Calculated properties

Compound & Symmetry & Case & Method & E_vac − E_CBM [eV] \\
\hline
InGa3P3Sb & P3m1 & (11-20) surface, 10.1 Å film & HISS+SOC & 3.66 \\
orthorhombic LuFeO3 & - & (001) slab, 10.1 Å thick film & r2SCAN meta-GGA & 3.89 \\